Sc2Co (I4/mcm) / r²SCAN / shear modulus: 12 GPa / Young's modulus: 35 GPa